Simulation summary

formula  symmetry  system  method  remark  result
Si$_{0.75}$Ge$_{0.25}$(001) 2×1, H-covered, strained to Si, −1.0%  -  reaction Si2H6(g) + H* → SiH3* + SiH4(g) (exchange with a surface group; the molecule's Si atom gives one of its own H atoms to the leaving group, and takes the surface's) at a surface Si atom, slab model with a 2.36 nm² lateral cell  HSE06-D3(BJ)//r2SCAN+rVV10  not checked against measurements; one random arrangement of the alloy  adsorption energy prior to reaction, negative for binding -0.55 eV; energy change on going from the separated reactants to the separated products -0.40 eV; E$_{rxn}$ with the gaseous product still adsorbed, relative to the separated reactants -0.62 eV; energy cost of desorbing the gaseous product from the surface 0.23 eV
(001)-oriented anatase TiO$_{2}$ after surface hydroxylation (4.7 × 10¹⁴ terminal OH groups/cm²)  -  surface O atom (bonded to Ti, and to Ti of the adsorbate; 0.3 Å above the adsorbate-free surface's top heavy atom) beside the adsorbed product of the step O-Ti(OiPr)3* + H2O → O-Ti(OH)(OiPr)2* + iPrOH (earlier: Ti(OiPr)4 binds at O-H and loses OiPr as iPrOH), at a coverage of 0.78/nm²  r2SCAN on r2SCAN+rVV10 geometries  the real surface's full reconstruction is left out; the product may have lower forms  O Bader charge (ground state) -1.06 e; Bader charge of O with the core hole (hole charge included) -0.69 e
SnO$_{2}$:W (P42/mnm, 2.08% of Sn sites, [W] = 5.7×10²⁰ cm⁻³)  -  periodic dopants in charge state q = 0, undoped lattice parameters from r2SCAN, w/o SOC  TASK on r2SCAN geometries  not checked against measurements; dopant states pin the Fermi level, so the carrier count is an estimate  height of the Fermi level above the conduction band bottom 0.702 eV
am-Al$_{2}$O$_{3}$ with a surface OH concentration of 7.2 per nm²  -  C atom (bonded to 2 H, N and C; one of 2 alike) of intact adsorbed HNEt2, at a coverage of 0.90/nm²  r2SCAN ΔSCF on r2SCAN+rVV10 geometries  one small patch, and a learned potential made the glass; the surface is metastable, as it has a lower form  C 1s XPS peak position on a binding-energy scale zeroed at the adsorbate-free surface's vacuum level and calibrated with one measured line 291.53 eV
a 4-layer stack of WS2 in AbA BcB CaC AbA stacking  -  sites lettered from the bottom, anions in capitals, doped by two symmetric gates, carriers at 300 K, atoms held fixed  rev-vdW-DF2 with spin-orbit coupling  not checked against measurements  fraction of free carriers localised on layer 1 from the bottom at an electron concentration of 0.3×10¹³ cm⁻² 0.35; fraction of free carriers localised on layer 2 from the bottom at an electron concentration of 0.3×10¹³ cm⁻² 0.39; fraction of free carriers localised on layer 3 from the bottom at an electron concentration of 0.3×10¹³ cm⁻² 0.21; fraction of free carriers localised on layer 4 from the bottom at an electron concentration of 0.3×10¹³ cm⁻² 0.05; fraction of free carriers localised on layer 1 from the bottom at an electron concentration of 1×10¹³ cm⁻² 0.34; fraction of free carriers localised on layer 2 from the bottom at an electron concentration of 1×10¹³ cm⁻² 0.36
GaN  P6$_{3}$mc, no. 186  ordered alloy with Sc substituting for 1 of 6 Ga atoms, hexagonal wurtzite, P31m-symmetric Ga$_{5}$ScN$_{6}$ cell with no net charge, stretched along [0001], free of lateral and shear stress  DFT-PBEsol  not checked against measurements; earlier instabilities weren't tested  ideal strength in tension (first peak of the true stress vs. strain curve) 29.3 GPa; nominal tensile strain at the stress maximum 14.3 %; Δσ$_{ideal}$/σ$_{ideal}$(pure host) -12.6 %
SiC  P63mc  P on C's site at the single Shockley stacking fault (4,2) on (0001), 6H polytype, Zhdanov numbers counted towards the Si face, charge +1  DFT-r2SCAN  not checked against measurements  dopant segregation energy at the site closest to the fault plane, taken from the side of the polar fault with the lower dopant energy, negative values meaning segregation is favored 0.081 eV; minimum segregation energy over sites near the planar fault, for the side of the polar fault on which the defect has the lower energy, negative if bound to the fault -0.029 eV
AlH(CH$_{3}$)F surface species on an Al$_{3}$Ta(110) slab with aluminum termination  -  -  r2SCAN+rVV10//rev-vdW-DF2  the same calculation in rev-vdW-DF2 missed its lab check on binding energies  harmonic-oscillator adsorption free energy at 10 Pa, 200 °C -0.94 eV; harmonic-oscillator adsorption free energy at 10 Pa, 300 °C -0.66 eV; harmonic-oscillator adsorption free energy at 10 Pa, 400 °C -0.38 eV
bcc W  -  point defect Vac$_\text{W}$, at the energy minimum of the migration path  DFT-PBEsol  this method missed its lab check  principal value of the isotropic elastic dipole tensor, P (positive = expansive) -11.1 eV
amorphous In-Ga-Zn-O (In:Ga:Zn = 5:1:6)  -  O atom (bonded to 4 In at 2.13 to 2.55 Å), defect-free quenched configuration #3  r2SCAN with semicore states  such values missed their lab check; a learned potential made the glass  ¹⁷O C_Q 2.73 MHz
SiO2 on 4H-SiC(11-20)  -  Si atom (bonded to 1 F at 1.58 Å and 3 C at 1.83 to 1.87 Å; bonded to the added F; 0.7 Å into the 4H-SiC from the interface) at a Si dangling bond (backed by three C) with added F (charge +1; spin moment 1 μB; at the interface) in a stack  HSE06 ΔSCF  atoms' shifts narrowly missed their lab check; one small model of the interface; the mean of any spin-split line; includes a wider rearrangement of the stack; the frozen core made Si's shifts 12% too large in test molecules  defect-induced shift in the Si 2p binding energy of the same atom 1.48 eV
gaseous MoO(Me-amd)⁻  -  triplet, anion of: (N,N'-dimethylacetamidinato)oxomolybdenum  ωB97M-V//ωB97X-D3(BJ)  the singlet is spin-contaminated, so the true gap is probably about twice this; a ground state's spin is unsure  ΔE$_{elec}$(singlet − triplet) 0.16 eV
cyclo[CCHCHCHCH](ads) + O(ads) → cyclo[CCCHCHCH](ads) + OH(ads) on Ru(10$\bar{1}$1)  -  -  RPBE//rev-vdW-DF2  not checked against measurements  reaction energy E$_{rxn}$, non-interacting separate adsorbates 0.52 eV
wurtzite-type GaN with lanthanum substituted on 33.3% of the cation sites  -  (0001) thin film under +1% biaxial strain, one quasirandom Ga$_{32}$La$_{16}$N$_{48}$ supercell  DFT-r2SCAN  not checked against measurements  longitudinal bulk acoustic wave velocity along the c axis, open circuit 5.81 km/s
F_O in amorphous In-Zn oxide (In:Zn = 5:1)  -  charge -1, as a fluoride ion, with two electrons trapped near it, with F bonded to Zn at 2.03 Å, Zn at 2.08 Å, In at 2.15 Å  DFT-r2SCAN  a learned potential made the glass; in a larger cell the conduction band may take its electrons  highest local vibrational mode frequency of the defect (harmonic, frozen host) 367 cm⁻¹; Bader partial charge on that fluorine -0.79 e
gas-phase reaction SeI2 + NH3 → SeI(NH2) + HI  -  -  PBE0-D3(BJ)  not checked against measurements  heat of reaction at 298 K (ΔH, negative if exothermic) 66.4 kJ mol⁻¹; ΔS of reaction at T = 298 K and p = 1 bar -2 J/(mol K)
amorphous ternary oxide containing gallium and zinc in a mole ratio of 1 to 1  -  Ga atom (neighbours O at 1.78, 1.86, 1.90 and 1.91 Å; nearest metal Ga at 2.76 Å; 4.15 Å from the defect) at an O vacancy (charge +1; the missing O was bonded to 1 Ga and 3 Zn; nearest metals Zn at 1.9 Å, Zn at 1.9 Å, Ga at 2.0 Å, Zn at 2.1 Å and Zn at 3.7 Å)  LAK on r2SCAN geometries  not checked against measurements; a learned potential made the glass; the isotropic part lacks core polarization; this form is never the stable one in HSE06  isotropic hyperfine parameter for ⁶⁹Ga 137 MHz; principal value of A(⁶⁹Ga) with the smallest magnitude 131 MHz; principal value of A(⁶⁹Ga) with the second-largest magnitude 132 MHz; ⁶⁹Ga HFC tensor principal value of greatest magnitude 147 MHz
3R-MoS$_{2}$  R3m, no. 160  point defect B$_\text{S}$, Wyckoff 3a site, 3-fold coordinated by Mo, mean neighbour distance 2.40 Å  DD-RSH-CAM  may be too deep  trap level E$_{t}$ − E$_{v}$ (−/0) 0.09 eV; trap depth E$_{c}$ − E$_{t}$ (−/0) 1.30 eV
IrSi  Pnma  antisite disorder, long-range order parameter 0.50, where 1 is ordered and 0 random  DFT-PBEsol  the lattice partly rebuilt itself on relaxing; a cell changed shape, which a film might not allow; not fully relaxed  Fermi-level DOS per atom 0.36 states/(eV atom); energy per atom relative to the perfect crystal 0.322 eV/atom
intrinsic SF on (111) in a disordered face-centred cubic Ag$_{0.75}$Au$_{0.25}$ alloy  -  local composition same as the bulk alloy (unsegregated)  DFT-r2SCAN  rough  expansion perpendicular to the fault plane 0.03 Å
hydroxylated α-cristobalite SiO$_{2}$(101) with 4.9 single silanols per nm²  -  reaction O-Si(nPr)Cl2* + H2O → O-SiCl2(OH)* + C3H8 (co-reactant's ligand exchange; following O-H* + Si(nPr)Cl3 → O-Si(nPr)Cl2* + HCl; the grafted Si is bonded to one O of the surface), slab model with a 1.63 nm² lateral cell  ωB97M-V//r2SCAN+rVV10  not checked against measurements  adsorption energy prior to reaction, negative for binding -0.67 eV; energy change on going from the separated reactants to the separated products -0.91 eV; E(separated products, best site found) − E(separated reactants) -1.10 eV; E$_{rxn}$ with the gaseous product still adsorbed, relative to the separated reactants -1.18 eV; energy cost of desorbing the gaseous product from the surface 0.28 eV
amorphous ternary oxide containing indium and zinc in a mole ratio of 1 to 3  -  Zn atom (bonded to 4 O at 1.91 to 2.08 Å), defect-free quenched configuration #3  HSE06 on r2SCAN geometries  such values missed their lab check; a learned potential made the glass  C_Q(⁶⁷Zn) 21.7 MHz
porous low-k organosilicate glass (SiCOH) with two methyl groups per three Si atoms (simulated as Si$_{27}$C$_{18}$O$_{45}$H$_{54}$)  -  one CO2 molecule, at the bottleneck in one periodic cell, closest contact 2.54 Å between O of the gas and H of the glass, opening centred 2.39 Å from the nearest atom of the undisturbed structure  r2SCAN on r2SCAN+rVV10 geometries  not checked against measurements; the glass is a bond-switching model; the gas only turns or shifts at the saddle; a lower path may be missing; the top is approximate, as no saddle converged  activation energy of permeability (peak of the lowest-barrier path across the glass, gas-phase reference) -0.04 eV; migration energy E$_{m}$ (deepest site to the peak of the lowest-barrier path across the glass) 0.14 eV
phosphosilicate glass (P/Si molar ratio 0.125, simulated as Si$_{32}$P$_{4}$O$_{74}$)  -  reaction Si-O + H2O → Si-OH + H-O of one molecule with one Si-O bond, breaking one 1.65 Å bond picked to give a low-energy product, where the target Si has 4 bonds to O and the outgoing O has 1 to P and 1 to Si, meeting at 130°  r2SCAN+rVV10  this method missed its lab check on reaction energies; the glass is a bond-switching model  reaction energy ΔE referenced to the isolated molecule and the bare glass, negative if favorable -0.87 eV